Task: estimate the r2SCAN+rVV10 result for monoclinic KYbGeSe4 in P2_1.
Answer: electronic density of states at the Fermi level N(E_F) 0.41 per eV per atom

Q: What does r2SCAN meta-GGA give for tetragonal SrPtN in P4/mmm?
A: The electronic density of states at the Fermi level N(E_F) is 0.31 per eV per atom.